{"formula": "SiHF3* dissociation to SiF3* + H* over the Ru/Si-terminated CsCl-type RuSi(110) slab", "xc": "RPBE//rev-vdW-DF2", "remark": "not checked against measurements; a pose with a barely broken bond is lower", "reaction energy for separately adsorbed reactants and products [eV]": -0.64}
{"formula": "the reaction Rh(cyclo[CCHCHCHCH])(C2H4)2* → Rh(C2H4)2* + cyclo[CCHCHCHCH]* on Rh(211)", "xc": "optB88-vdW//rev-vdW-DF2", "remark": "this method puts whole depositions too far uphill; a pose with a barely broken bond is lower", "reaction energy for separately adsorbed reactants and products [eV]": -0.10}
{"formula": "Si(001)-(2×1) with all other surface sites capped by H", "case": "reaction PH2* + H* → PH* + H2(g) (elimination from an adsorbed fragment; the group's H leaves with the other site's H, and its P atom bonds to that site) at neighbouring atoms of two dimers in one row (Si-PH2 and Si-H), slab model with a 2.36 nm² lateral cell", "xc": "rev-vdW-DF2//r²SCAN+rVV10", "remark": "not checked against measurements", "reaction energy ΔEr to the isolated products [eV]": 1.42, "pre-desorption reaction energy (to adsorbed products) [eV]": 1.35, "desorption energy of the gaseous product [eV]": 0.06}
{"formula": "Ti(NH3)I4(ad) → Ti(NH2)(HI)I3(ad) on TiN(100) (N/Ti-terminated)", "xc": "optB88-vdW//rev-vdW-DF2", "remark": "this method puts whole depositions too far uphill; a pose with a barely broken bond is lower", "reaction energy for separately adsorbed reactants and products [eV]": 2.18}
{"formula": "dissociation of SiH2N(C(CH3)(NCH3))(CH3)* into SiHN(C(CH3)(NCH3))(CH3)* and H* on Ru(0001)", "xc": "optB88-vdW//rev-vdW-DF2", "remark": "not checked against measurements", "reaction energy for separately adsorbed reactants and products [eV]": -0.12}
{"formula": "elementary step *CH3NH → *CH2NH + *H on the Si/Ti-terminated (131) facet of TiSi2 (C54 structure, a < b < c)", "xc": "r²SCAN+rVV10//rev-vdW-DF2", "remark": "not checked against measurements", "reaction energy for separately adsorbed reactants and products [eV]": 0.16}
{"formula": "formation of SiCl2N(C(CH3)(NCH3))(CH3)* and Cl* from SiCl3N(C(CH3)(NCH3))(CH3)* on the Si-terminated (011) facet of RhSi in the MnP structure (indexed with b < a < c)", "xc": "r²SCAN+rVV10//rev-vdW-DF2", "remark": "not checked against measurements; a lower, chelated state may have been missed", "reaction energy for separately adsorbed reactants and products [eV]": -1.83}
{"formula": "bare Mo(110)", "case": "reaction SiMe2(nBu)(NMe2) → SiMe2(nBu)* + NMe2* (SiMe2(nBu)(NMe2) = butyl(dimethylamino)dimethylsilane), 1.12 nm² cell", "xc": "rev-vdW-DF2//r²SCAN+rVV10", "remark": "not checked against measurements", "energy of the adsorbed products relative to the separated reactants, with surface annealing [eV]": -2.07}
{"formula": "the reaction AlCl4* → AlCl3* + Cl* on Al-terminated RuAl(100)", "xc": "rev-vdW-DF2", "remark": "this method puts whole depositions too far uphill", "reaction energy for separately adsorbed reactants and products [eV]": 0.04}
{"formula": "amorphous Si3N4 with 4.3 NH2 and 4.3 NH per nm², carrying the product of Mo(C6H6)2 → Mo(C6H6)* + C6H6", "case": "reaction Mo(C6H6)* + H2 → Mo(H2)* + C6H6 (with the co-reactant's H-H bond parted), 1.16 nm² of surface per supercell", "xc": "r²SCAN+rVV10", "remark": "not checked against measurements; its edge-sharing tetrahedra may be unusually reactive; one patch of a glass that a learned potential made; the precursor's own reaction is doubtful; the slab has a lower form", "reaction energy from the separated reactants to the separated products [eV]": 2.41}
{"formula": "surface reaction COOH(ads) → CO(ads) + OH(ads) on Mo/N-terminated β-Mo2N(001)", "xc": "optB88-vdW//rev-vdW-DF2", "remark": "not checked against measurements", "reaction energy for separately adsorbed reactants and products [eV]": -0.65}
{"formula": "cleavage of hydrogen from surface-bound CHNH2, with CHNH and H both staying adsorbed, on Al3Ti(110) terminated by aluminum", "xc": "RPBE//rev-vdW-DF2", "remark": "not checked against measurements", "reaction energy for separately adsorbed reactants and products [eV]": -0.08}
{"formula": "Si22C22O33H66 model of organosilicate glass (SiCOH) with a methyl-to-silicon ratio of 1", "case": "reaction Si-CH3 + NH3 → Si-NH2 + CH4 of one molecule with one Si-CH3 bond, attack on Si bonded to 3 O and 1 C, cleaving one typical 1.83 Å bond to C that carries 3 H and 1 Si, at 110°, 111° and 111° to that bond", "xc": "PBE0-D3(BJ) on r²SCAN+rVV10 geometries", "remark": "the same calculation in r2SCAN+rVV10 missed its lab check on reaction energies; the glass is a bond-switching model; the molecule splits at another bond first", "E_products − E_reactants (free molecule and empty glass as reactants, byproduct removed to the gas phase) [eV]": -0.64}
{"formula": "elementary step CH3CH2CH* → CH3CH2C* + H* on the Si-terminated (210) surface of TiSi (cell with b < c < a)", "xc": "r²SCAN+rVV10//rev-vdW-DF2", "remark": "not checked against measurements", "reaction energy for separately adsorbed reactants and products [eV]": 0.40}
{"formula": "SiI2CH2CHCH2* → CH2CHCH2* + SiI2* reaction on silicon-terminated IrSi(011) (axes b < a < c)", "xc": "r²SCAN+rVV10//rev-vdW-DF2", "remark": "not checked against measurements", "reaction energy for separately adsorbed reactants and products [eV]": -0.48}
{"formula": "surface reaction CH3C(CH3)OH_ads → CH3C(CH3)O_ads + H_ads on single-crystal Ir(111)", "xc": "RPBE//rev-vdW-DF2", "remark": "not checked against measurements", "reaction energy for separately adsorbed reactants and products [eV]": 0.05}
{"formula": "amorphous MoO3 slab with a surface OH density of 4.1 per nm², modeling the native oxide on molybdenum", "case": "reaction MoCl5 → MoCl4* + Cl* at a full inhibitor layer of ethanol (bound by EtOH + OH* → C2H5O* + H2O; 3.4 per nm²), less one molecule per cell,, 1.46 nm² of surface per supercell", "xc": "r²SCAN+rVV10", "remark": "not checked against measurements; one patch of a glass that a learned potential made", "energy of the adsorbed products relative to the separated reactants [eV]": -1.67}
{"formula": "reaction CHCC* → CH* + C2* on Mo/Si-terminated tetragonal MoSi2(110)", "xc": "optB88-vdW//rev-vdW-DF2", "remark": "not checked against measurements", "reaction energy for separately adsorbed reactants and products [eV]": -0.85}
{"formula": "clean p(2×2)-reconstructed Si0.5Ge0.5(100) surface with asymmetric dimers", "case": "reaction B2H6 → B2H5* + H*, 1.22 nm² of surface per supercell", "xc": "rev-vdW-DF2//r²SCAN+rVV10", "remark": "not checked against measurements; one random arrangement of the alloy; other bonds change too", "energy of the adsorbed products relative to the separated reactants [eV]": -1.08}
{"formula": "wurtzite CoO(0001) with 5.7 bridging OH per nm² (a model of cobalt's native oxide)", "case": "reaction O-H* + Hf(OiPr)4 → O-Hf(OiPr)3* + iPrOH (Hf(OiPr)4 = tetraisopropoxohafnium), 1.40 nm² cell", "xc": "optB88-vdW//r²SCAN+rVV10", "remark": "not checked against measurements; this method nearly closes the oxide's gap", "energy of the adsorbed products relative to the separated reactants [eV]": -2.62, "reaction energy from the separated reactants to the separated products [eV]": -1.92, "desorption energy of the gaseous by-product [eV]": 0.69}
{"formula": "CH3NCH* dissociation to CH3N* and CH* on the Si termination of ZrSi2(021) (c < a < b setting)", "xc": "optB88-vdW//rev-vdW-DF2", "remark": "not checked against measurements", "reaction energy for separately adsorbed reactants and products [eV]": -1.05}
{"formula": "surface reaction BH3_ads → BH2_ads + H_ads on single-crystal Co(0001)", "xc": "optB88-vdW//rev-vdW-DF2", "remark": "not checked against measurements", "reaction energy for separately adsorbed reactants and products [eV]": 0.06}
{"formula": "the reaction C2* → 2 C* on Pt(111)", "xc": "rev-vdW-DF2", "remark": "not checked against measurements", "reaction energy for separately adsorbed reactants and products [eV]": -1.22}
{"formula": "hydroxylated α-Al2O3(0001), with 15.3 bridging OH per nm²", "case": "reaction O-SiMe3* + AlMe3 → O-AlMe2* + SiMe4 (inhibitor's displacement; following O-H* + SiMe3(NMe2) → O-SiMe3* + HNMe2; the grafted Si is bonded to one O of the surface), 1.37 nm² cell", "xc": "rev-vdW-DF2//r²SCAN+rVV10", "remark": "not checked against measurements; other bonds change too", "reaction energy from separated reactants to separated products [eV]": -1.04, "reaction energy excluding product desorption (separated reactants to adsorbed products) [eV]": -1.48, "desorption energy of the gaseous product [eV]": 0.44}